Calculated properties

Formula; Case; Functional; Ca–O(carboxyl) distance [Å]; Length of the shortest Ca–OH₂ bond [Å]; Maximum Ca–O(water) bond length [Å]
neutral complex [Ca(C3H2O4)(H2O)7] in water; "square antiprismatic, singlet, ligand bound by 1 carboxyl O; ligand, in any protonation state: malonate"; B3LYP-D4/C-PCM with no outer waters; 2.377; 2.479; 2.522